Simulation summary

[PBEsol] Mg3Ga2O6 [R3m], -0.8% biaxial strain in the (0001) plane: elastic strain energy = 1.337 meV atom⁻¹, ⟨σ∥⟩ (tension positive) = -2.437 GPa
[PBEsol+D3] AgBiF4 [I4_1/amd, tetragonal], (001) plane strained biaxially by +2.4%, remaining dimensions unchanged: elastic strain energy = 9.790 meV atom⁻¹, ⟨σ∥⟩ (tension positive) = 3.903 GPa
[r2SCAN] Ag2HgGeS3Te [Cm, monoclinic], ε_biax = -1.5% in the (001) plane: elastic strain energy = 1.714 meV atom⁻¹, ⟨σ∥⟩ (tension positive) = -0.748 GPa
[PBEsol] Li2TlGaTe4 [I-4, tetragonal], +2% [001] uniaxial strain: elastic strain energy = 0.770 meV atom⁻¹, uniaxial stress (tension positive) = 0.407 GPa
[HSE06] CaPtPb2O6 [Cmmm, orthorhombic], +3% [100] uniaxial strain: elastic strain energy = 7.450 meV atom⁻¹, uniaxial stress (tension positive) = 5.773 GPa
[PBEsol] InAl3P2As2 [P-4m2, tetragonal], +2% [110] uniaxial strain: elastic strain energy = 2.047 meV atom⁻¹, uniaxial stress (tension positive) = 1.485 GPa
[r2SCAN] CaZn2P2 [P-3m1, trigonal], +3% [11-20] uniaxial strain: elastic strain energy = 7.301 meV atom⁻¹, uniaxial stress (tension positive) = 4.022 GPa
[LDA] magnesium boron nitride [P4/mmm, tetragonal], ε_biax = -3% in the (001) plane: elastic strain energy = 19.62 meV atom⁻¹, ⟨σ∥⟩ (tension positive) = -10.63 GPa
[PBEsol] Cd4HgTe5 [R3m, rhombohedral], shear strain of +1.5% between the [11-20] and [0001] directions: elastic strain energy = 0.294 meV atom⁻¹, stress in shear = 0.183 GPa
[LDA] Cs2Pb2I2Cl3Br [Amm2], +3.6% shear strain between [100] and [001]: elastic strain energy = 0.181 meV atom⁻¹, stress in shear = 0.075 GPa
[PBEsol] gallium(III) selenide [I4_1md, tetragonal], ε_biax = +2.4% in the (001) plane: elastic strain energy = 6.740 meV atom⁻¹, ⟨σ∥⟩ (tension positive) = 1.560 GPa
[MACE-MPA-0 (machine-learned potential)] 15R-silicon carbide, ε_biax = -0.8% in the (11-20) plane: elastic strain energy = 2.211 meV atom⁻¹, ⟨σ∥⟩ (tension positive) = -4.241 GPa
[PET-OMAD-S (machine-learned potential)] L12 TaRh3, -3.6% [110] uniaxial strain, lateral dimensions fixed: elastic strain energy = 31.57 meV atom⁻¹, uniaxial stress (tension positive) = -21.23 GPa
[PBEsol] half-Heusler LiZnAs [F-43m], +1% uniaxial strain along [110]: elastic strain energy = 0.400 meV atom⁻¹, uniaxial stress (tension positive) = 1.076 GPa
[r2SCAN] In2Ga3As2Sb3 [R3m, rhombohedral], (10-10) plane strained biaxially by +1%, remaining dimensions unchanged: elastic strain energy = 2.183 meV atom⁻¹, ⟨σ∥⟩ (tension positive) = 1.218 GPa
[PET-OMat-S (machine-learned potential)] GeSi2 [P-3m1], +1.5% biaxial strain in the (0001) plane: elastic strain energy = 5.428 meV atom⁻¹, ⟨σ∥⟩ (tension positive) = 2.659 GPa
[LDA] indium vanadate [Cmcm, orthorhombic], +0.8% [100] uniaxial strain: elastic strain energy = 0.377 meV atom⁻¹, uniaxial stress (tension positive) = 1.153 GPa
[PBEsol] gahnite (zinc aluminate), ε_biax = -1.5% in the (001) plane: elastic strain energy = 4.013 meV atom⁻¹, ⟨σ∥⟩ (tension positive) = -4.354 GPa
[CHGNet 0.3.0 (machine-learned potential)] ZnSiPSb [Cc], -1.5% biaxial strain in the (001) plane: elastic strain energy = 1.012 meV atom⁻¹, ⟨σ∥⟩ (tension positive) = -0.481 GPa
[PBEsol] Ga3NAs2 [I-4m2], +1.5% biaxial strain in the (001) plane: elastic strain energy = 3.589 meV atom⁻¹, ⟨σ∥⟩ (tension positive) = 2.079 GPa
[GFN1-xTB (tight binding)] fcc platinum, +1% [001] uniaxial strain: elastic strain energy = 0.167 meV atom⁻¹, uniaxial stress (tension positive) = 0.291 GPa
[r2SCAN] MgZrN2 [R-3m, rhombohedral], (0001) plane strained biaxially by -3%, remaining dimensions unchanged: elastic strain energy = 38.57 meV atom⁻¹, ⟨σ∥⟩ (tension positive) = -18.82 GPa
[PET-MAD-S 1.6 (machine-learned potential)] wurtzite beryllium telluride, ε_biax = +1.2% in the (0001) plane: elastic strain energy = 2.638 meV atom⁻¹, ⟨σ∥⟩ (tension positive) = 1.516 GPa
[r2SCAN] wurtzite gallium phosphide [P6_3mc, hexagonal], (10-10) plane strained biaxially by +3.6%, remaining dimensions unchanged: elastic strain energy = 32.49 meV atom⁻¹, ⟨σ∥⟩ (tension positive) = 6.733 GPa
[r2SCAN] Na2H2ClF3 [Pm, monoclinic], ε_biax = +3% in the (001) plane: elastic strain energy = 3.132 meV atom⁻¹, ⟨σ∥⟩ (tension positive) = 1.153 GPa
[rSCAN] Al2Se2Te [I4_1md, tetragonal], -3% [100] uniaxial strain: elastic strain energy = 5.265 meV atom⁻¹, uniaxial stress (tension positive) = -1.860 GPa
[LDA] Al2SiTe [I-42d, tetragonal], shear strain of +2.25% between the [001] and [100] directions: elastic strain energy = 1.545 meV atom⁻¹, stress in shear = 0.860 GPa
[Stillinger-Weber (force field)] Cd3Hg2Se5 [I-4m2, tetragonal], -2% [100] uniaxial strain: elastic strain energy = 2.477 meV atom⁻¹, uniaxial stress (tension positive) = -1.424 GPa
[SevenNet-l3i5 (machine-learned potential)] LiLuNiSn [F-43m, cubic], ε_biax = -2% in the (001) plane: elastic strain energy = 4.921 meV atom⁻¹, ⟨σ∥⟩ (tension positive) = -2.341 GPa
[SevenNet-0 (machine-learned potential)] Pb3MgSe2Te2 [R3m, rhombohedral], ε_biax = +1% in the (10-10) plane: elastic strain energy = 1.204 meV atom⁻¹, ⟨σ∥⟩ (tension positive) = 0.636 GPa
[r2SCAN] magnesium metavanadate [C2/m, monoclinic], (001) plane strained biaxially by +1.6%, remaining dimensions unchanged (remark: doubtful: this method may have relaxed the cell to another structure than the given one): elastic strain energy = 1.832 meV atom⁻¹, ⟨σ∥⟩ (tension positive) = 1.428 GPa
[SOGGA] silver aluminum sulfide [P3m1, trigonal], (11-20) plane strained biaxially by -2.4%, remaining dimensions unchanged: elastic strain energy = 16.00 meV atom⁻¹, ⟨σ∥⟩ (tension positive) = -6.294 GPa